crystal	symmetry	system	functional	remark	result
WSe3	Pm-3m	-	revTPSS	doubtful	⟨v_F⟩ 5.446 10⁵ m/s
AlNi2As	Pmc2_1	+3% biaxial strain in the (100) plane	DFT-PBE	-	near-Fermi-level density of states (DOS, window half-width ≈ 0.2 eV) 0.378 states/eV per atom
Pt3TiSi3Ge	Pm	-2% uniaxial strain along [010]	DFT-PBE	-	mean atomic volume 15.9 A^3/atom
ordered BaHf0.5Zr0.5O3	Fm-3m	-	DFT-PBEsol	-	density 7.359 g/cm^3; mean nearest-neighbor separation 2.249 Å; unit-cell parameter a 8.330 Å; ⟨d_NN⟩ (Ba site, 3-fold coordination) 2.945 Å
violarite (FeNi2S4)	Fd-3m	+1.5% biaxial strain in the (111) plane, other dimensions held	DFT-PBEsol	-	mean nearest-neighbor separation 2.156 Å; shortest Fe–neighbor distance in the first coordination shell 2.103 Å; maximum first-shell Fe–neighbour separation r_max 2.105 Å
SnCuRhMn	F-43m	at 15 GPa	DFT-PBE	-	magnetic moment per atom 0.88 μB/atom
NbAlMg4O8	I-4	-	DFT-PBE	doubtful	hole effective mass (harmonic mean over directions) 3.040 mₑ
SnPbSe2	R-3m	at 8 GPa	PET-OMat-S (machine-learned potential)	-	mean atomic volume 25.4 A^3/atom